DFT results

* Sn4S6TeSe (No. 1): DFT (r2SCAN) (remark: doubtful: it includes the strain energy of another functional's geometry) energy of mixing ΔE_mix (reference states: Sn2S3Se and Sn2S3Te, both in space group P-1) 5.170 meV/atom